Computed values

We ran DFT (PBEsol) on SnGe3Se2S2 (#6) and found that its ΔEf is -0.28 eV atom⁻¹. We ran PBE+D3(BJ) on ScInNb2S4Se4 (#8) and found that its ΔEf is -0.93 eV atom⁻¹. When rhombohedral BiAlO3 is calculated with DFT (PBE), the ΔEf is -2.05 eV atom⁻¹. When YScAlN3 (#156) is calculated with DFT (PBE) (remark: doubtful: it includes the strain energy of another functional's geometry), the ΔEf is -1.44 eV atom⁻¹.